DFT results

SrBaSb$_2$O$_6$ in Cm, monoclinic, with the lattice vectors of BaSrBi$_2$O$_6$ / HSE06 / strong-absorption onset (α = 10 μm⁻¹) 2.689 eV / reflectance at 589 nm 18.95 % / refractive index at 589 nm 2.542 / k (589 nm) 0.000 / refractive index at 193 nm 2.164 / k (193 nm) 0.838
ZrCdSi$_2$O$_7$ in C2, monoclinic / r²SCAN / strong-absorption onset (α = 10 μm⁻¹) 5.419 eV / reflectance at 589 nm 8.797 % / refractive index at 589 nm 1.843 / k (589 nm) 0.000 / refractive index at 193 nm 1.983 / k (193 nm) 0.794
InS in Pnnm, orthorhombic, shear strain of +1.12% between the [010] and [100] directions / r2SCANh / strong-absorption onset (α = 10 μm⁻¹) 2.819 eV / reflectance at 589 nm 24.86 % / refractive index at 589 nm 2.989 / k (589 nm) 0.000 / refractive index at 193 nm 2.008 / k (193 nm) 2.024
CdMgSe2 in Pmmn / r2SCAN+rVV10 (remark: doubtful) / strong-absorption onset (α = 10 μm⁻¹) 2.216 eV / k (589 nm) 0.417
Rb3CoH6 in Fm-3m / B1WC / strong-absorption onset (α = 10 μm⁻¹) 5.665 eV / reflectance at 589 nm 8.095 % / refractive index at 589 nm 1.795 / k (589 nm) 0.000 / refractive index at 193 nm 2.232 / k (193 nm) 1.516
MgSr$_2$AsPO$_8$ in R3m, rhombohedral / HSE06 / strong-absorption onset (α = 10 μm⁻¹) 6.964 eV / reflectance at 589 nm 7.210 % / refractive index at 589 nm 1.734 / k (589 nm) 0.000 / refractive index at 193 nm 2.033 / k (193 nm) 0.047
AlBi2IS4 in No. 12, (001) biaxial strain, ε = +2% / TM / strong-absorption onset (α = 10 μm⁻¹) 2.413 eV / reflectance at 589 nm 34.17 % / refractive index at 589 nm 3.807 / k (589 nm) 0.162 / refractive index at 193 nm 1.537 / k (193 nm) 1.360
ZrSr$_2$O$_2$Se$_2$ in I4/mmm, tetragonal / HSE06 / strong-absorption onset (α = 10 μm⁻¹) 3.566 eV / reflectance at 589 nm 16.89 % / refractive index at 589 nm 2.396 / k (589 nm) 0.000 / refractive index at 193 nm 2.835 / k (193 nm) 1.251